We ran PBEsol on an isolated sheet of HfSnPtSe6 in #8 (layer count 2) and found that its IP is 5.57 eV.
We ran PBEsol on a Cu substitutional on Pd (CuPd) (next to 8 Pd and 4 Te) in Pd5Au2Te in #12 (1/20 substitution) and found that its DOS near EF (about ±0.4 eV) is 0.587 states/eV per atom.
When a N substitutional on C (NC) (next to 3 Hf and 3 W) in HfWNbC3 in #156 (3.7% N substitution) is calculated with r2SCAN, the cell parameter a is 3.178 Å, the c is 7.739 Å, the ⟨dNN⟩ (dopant site, 6-fold coordination) is 2.326 Å and the change in cell volume per atom is 0.066 %.
We ran r2SCAN on Li substituting for Al in B2 IrAl in Pm-3m (1 in 16) and found that its substitution energy E_sub is 0.00 eV.
We ran r2SCAN on a Rh substitutional on Zr (RhZr) in ZrS3 (zirconium trisulfide) in #11 (1/8 substitution) and found that its net spin magnetization integrated over the cell is 1 μ_B and its maximum local spin moment is 0.190 μ_B.
We ran PBEsol on Ru2Ir2Co3 in #8 and found that its net spin moment is 0.69 μB/atom.
When Sc8PdCu2 in C2/m is calculated with r2SCAN, the E_form is -0.29 eV atom⁻¹.
When the (001) face of InHBr in #12 (t_film = 17.9 Å) is calculated with HSE03, the calculated min. direct gap is 2.748 eV.
When a P substitutional on Se (P_Se) (site 4 of 4) in VMo2NbSe8 in #187 (1/24 substitution) is calculated with rVV10 (remark: doubtful), the DOS near EF (about ±0.4 eV) is 0.358 states/eV per atom, the degree of spin polarisation around EF is -12.19 % and the net spin magnetization integrated over the cell is 2.794 μ_B.
We ran HSE06 on a neutral Sn-on-Pb antisite (site 2 of 2) in Pb2CdSnS4 in Pmm2 (32-atom cell, from the pure elements) and found that its E_f is 0.47 eV.
When a neutral S vacancy (site 1 of 2) in Ge7S2SeTe4 in Cm (42-atom cell) is calculated with HSE06, the calculated energy gap between occupied and unoccupied states is 0.074 eV.
When InAl2PSb2 in Imm2 is calculated with vdW-DF-cx, the reciprocal of the direction-averaged inverse hole effective mass is 0.159 m0.
When the (110) face of Zr3RuO in #63 (t_film = 12.6 Å) is calculated with vdW-DF, the DOS near EF (about ±0.2 eV) is 0.779 states/eV per atom.
We ran r2SCAN on In3Ga6As8Te in #160 (two solute atoms far from each other) and found that its cell parameter a is 12.51 Å, its c is 20.47 Å and its shortest Te–Te distance is 6.804 Å.
We ran r2SCAN on a neutral O vacancy (VO) in CaCu3Sn4O12 in #204 (40-atom supercell, elemental reference states) and found that its E_f is 4.19 eV.
When Mo2WVSe5Te3 in #6 is calculated with rev-vdW-DF2, the DOS near EF (about ±0.4 eV) is 0.463 states/eV per atom and the excess enthalpy over a mechanical mixture of Pm Mo3VSe5Te3 and Pm W3VSe5Te3 is -3.454 meV per atom.